Simulation summary

We ran rev-vdW-DF2 on Ti(C6H6)(ads) on the mixed Si–Ti termination of C54-TiSi2(131) (unit cell edges a < b < c) and found that its shortest interfacial Ti–Si bond, adsorbate Ti to surface Si is 2.53 Å, its minimum Ti-Ti bond length between adsorbate and surface is 2.82 Å, its shortest interfacial C–Ti bond, adsorbate C to surface Ti is 2.43 Å, its longest Ti–C bond in the adsorbed species is 2.37 Å and its max. C-C bond length (adsorbate) is 1.46 Å.
We ran DD-PBE0 on HSE06 geometries on the Mg_Si-Si_C associate in 4H-SiC (4H polytype, charge +3, spin 1/2, on the quasi-cubic site of C and the quasi-cubic site of Si, about Cs symmetry, nucleus: Mg with 3 C at 2.15 to 2.52 Å and 3 Si at 2.37 to 2.39 Å, part of the defect, 2.37 Å from the atom with the most spin) (remark: the isotropic part lacks core polarization) and found that its ²⁵Mg Fermi contact term a_iso is -4.38 MHz and its axial component b of the ²⁵Mg hyperfine tensor (A_∥ = A_iso + 2b) is -4.20 MHz.